Compound  Case  Method  Remark  Core-level C 1s binding energy (from the Fermi level, calibrated to one measured line) [eV]
clean NiSi(010) surface (indexed in Pnma with b as the shortest axis)  C atom (bonded to 3 H and S) of intact adsorbed MeSH, coverage 0.89 per nm²  r2SCAN ΔSCF on r2SCAN+rVV10 geometries  its lab check passed, but had no case like this; the thin slab distorts; the surface is metastable, as it has a lower form; at best metastable, as a reacted form is lower  285.47